{"compound": "monolayer of AlInTe₃ adopting the α-In₂Se₃ structure, layer sequence Te–In–Te–Al–Te from top to bottom", "system": "homogeneous switching, fixed lattice constants, start: fourfold cation beneath, sixfold above, s = all-atom path length, polar state with fourfold cation beneath", "method": "r2SCAN+rVV10", "remark": "not checked against measurements", "energy along the path relative to s = 0, at s = 2.99 Å [meV per 5-atom cell]": 154.8, "energy along the path relative to s = 0, at s = 3.5 Å [meV per 5-atom cell]": 156.6, "energy along the path relative to s = 0, at s = 3.89 Å [meV per 5-atom cell]": 158.1, "energy along the path relative to s = 0, at s = 4.42 Å [meV per 5-atom cell]": 166.0, "energy along the path relative to s = 0, at s = 4.65 Å [meV per 5-atom cell]": 146.1, "energy along the path relative to s = 0, at s = 4.9 Å [meV per 5-atom cell]": 90.4}